Computed values

Crystal & Space group & Method & Remark & Result \\
\hline
Zr$_{3}$Sn$_{2}$Se$_{8}$ & C2/m & r²SCAN + SOC & - & valence spin splitting 0.00 meV; valence spin splitting coefficient α 0.00 eV Å; conduction spin splitting 0.00 meV; conduction spin splitting coefficient α 0.00 eV Å \\
CsPmSiO$_{4}$ & P2$_{1}$/m & r2SCAN meta-GGA & - & electron mass (along b) 0.47 m_e; electron mass (at 19° from a) 0.56 m_e; electron mass (at 19° from the normal to the ab plane) 0.63 m_e \\
SmCuSb$_{2}$ & P4/nmm & r2SCAN meta-GGA & - & wavelength (dip in reflectance) 480 nm; reflectance (dip in reflectance) 46 % \\
double perovskite La$_{2}$CoIrO$_{6}$ & - & r²SCAN+U & - & sizes of spin moments (with spin-orbit coupling, Co) 2.59 μB; net spin moment (with spin-orbit coupling) 3.81 μB per formula unit \\
TaW$_{2}$ & Fmmm & r2SCAN meta-GGA & - & elastic constant (C44) 130 GPa; elastic constant (C55) 124 GPa; elastic constant (C66) 82.7 GPa \\
BaSc$_{2}$(SeO$_{3}$)$_{4}$ & P-1 & r²SCAN shifted to the HSE06 gap & - & onset of direct absorption at 1 per μm 5.69 eV; theoretical onset above band gap 0.05 eV; onset of direct absorption at 10 per μm 5.92 eV; direct absorption at 589 nm 0.00 per μm; efficiency of an ideal solar cell 0.5 μm thick by direct absorption 0.0 % \\
K4Np3S8 & R-3m & r²SCAN+rVV10 & - & electron density of states mass 19 m_e; effective density of conduction states at 300 K 2.1e+21 per cm³; distance to the next conduction band of its spin 0.01 eV; hole mass 10 m_e; hole density of states mass 5.7 m_e; effective density of valence states at 300 K 3.4e+20 per cm³ \\
Y$_{2}$ZnSb & Amm2 & r²SCAN+rVV10 & - & reflectance (450 nm) 38 %; reflectance (550 nm) 36 %; reflectance (633 nm) 39 %; reflectance (650 nm) 39 % \\
PrO(NO$_{3}$) & Aem2 & r²SCAN+rVV10 & 4f levels left out & theoretical least direct gap 3.50 eV \\
MnCoB$_{3}$ & Cmcm & r2SCAN meta-GGA & - & plasma frequency 2.95 eV; rms Fermi velocity 2.94 ×10⁵ m/s; resistivity times mean free path 17.6 ×10⁻¹⁶ Ω m²; lowest plasma frequency 2.39 eV; highest plasma frequency 3.20 eV; resistivity times mean free path along best axis 14.6 ×10⁻¹⁶ Ω m² \\
Ba$_{3}$Zn$_{4}$Ga$_{2}$ & C2/m & r2SCAN meta-GGA & - & resistivity times mean free path along worst axis 49.7 ×10⁻¹⁶ Ω m² \\
Nb2FeCo9 & P4/mmm & r2SCAN meta-GGA & - & interband ε2 (0.5 eV) 50; interband ε2 (0.75 eV) 54; interband ε2 (1 eV) 50; interband ε2 (1.25 eV) 52; interband ε2 (1.5 eV) 46; interband ε2 (2 eV) 41 \\